Computed values

According to DFT-r2SCAN, Pb2Ge3C in Cm, No. 8 (at a pressure of 4 GPa) has a unit-cell parameter a of 13.18 Å, a b-axis length of 3.971 Å, a unit-cell edge length c of 5.730 Å, a density ρ of 7.865 g/cm³, a mean NN distance of 2.232 Å and a shortest bond length from Ge to its first coordination sphere of 1.946 Å.
At the DFT-r2SCAN level, InAlN2 in P3m1, No. 156 shows a unit-cell parameter a of 3.309 Å, a unit-cell edge length c of 5.456 Å, a density ρ of 5.450 g/cm³, a mean NN distance of 1.951 Å, a shortest bond length from Al to its first coordination sphere of 1.859 Å and a maximum first-shell bond length around aluminum of 1.987 Å.